[r2SCAN+U] orthorhombic Bi2NiO6 (No. 60) (remark: the magnetic order is undecided): largest site-resolved magnetic moment = 1.70 μB, μ_0M_s = 0.00 T, abs(P(EF)) = 0.00 %, energy gain of the FM state over the most stable alternative spin configuration = -6.4 meV per magnetic atom
[r2SCAN] tetragonal MgRu2O6 (No. 136): largest site-resolved magnetic moment = 1.26 μB, μ_0M_s = 0.00 T, energy gain of the FM state over the most stable alternative spin configuration = -224 meV per magnetic atom